Simulation summary

[r2SCAN+rVV10] rhombohedral Na1 S2 Y1 (space group R3̄m), Cd atom occupying a Na lattice site (Cd_Na), 1/7 substitution (remark: doubtful: it includes the strain energy of another functional's geometry): substitution energy = 2.9 eV
[MACE-MPA-0 (machine-learned potential)] NiTe2 (space group C2/m), Cr substituting for Ni, under -0.75% of biaxial strain in the (10-10) plane, 1 in 8 (remark: doubtful: it includes the strain energy of another functional's geometry): substitution energy = 0.6 eV
[DFT (PBE)] rhombohedral ordered Cd₀.₅Zn₀.₅Se₀.₅Te₀.₅ (space group R3m), Ag atom occupying a Zn lattice site (Ag_Zn), 1/7 substitution (remark: doubtful: it includes the strain energy of another functional's geometry): substitution energy = 1.4 eV
[PET-OMat-S (machine-learned potential)] 3C-SiC (space group F4̄3m), In atom occupying a Si lattice site (In_Si), 1/16 substitution: substitution energy = 4.0 eV
[DFT (PBEsol)] tetragonal Ge1 Mg1 P2 (space group I4̄2d), Sb atom occupying a Ge lattice site (Sb_Ge), 1/8 substitution: substitution energy = 1.5 eV
[rev-vdW-DF2] orthorhombic ordered W₀.₂₅Mo₀.₇₅S₂ (space group Imm2), Fe atom occupying a Mo lattice site (Fe_Mo) (site 1 of 2), 1/6 substitution: substitution energy = 2.8 eV
[r2SCAN meta-GGA] alpha-Si₃N₄, S atom occupying a N lattice site (S_N) (site 4 of 4), 1/16 substitution (remark: doubtful): substitution energy = 5.3 eV
[PBE+D3(BJ)] demicheleite-(Cl) (BiSCl), P atom occupying a S lattice site (P_S), 1/8 substitution: substitution energy = 2.4 eV
[DFT (PBE)] orthorhombic ordered Ga₀.₇₅Al₀.₂₅As (space group Pmm2), Ge atom occupying a Ga lattice site (Ge_Ga) (site 2 of 2), 1/12 substitution (remark: doubtful: it includes the strain energy of another functional's geometry): substitution energy = 1.4 eV
[DFT (PBE)] B19 TiPt (space group Pmma), Co atom occupying a Pt lattice site (Co_Pt), 1/16 substitution: substitution energy = 1.3 eV
[MACE-MPA-0 (machine-learned potential)] triclinic ordered Ge₀.₇₅Si₀.₂₅ (space group P1), As atom occupying a Ge lattice site (As_Ge) (site 1 of 9), 1/27 substitution: substitution energy = 0.0 eV
[DFT-LDA] trigonal Ga4 N3 P1 (space group P3m1), Cd atom occupying a Ga lattice site (Cd_Ga) (site 2 of 4), 1/16 substitution (remark: doubtful: it includes the strain energy of another functional's geometry): substitution energy = 1.0 eV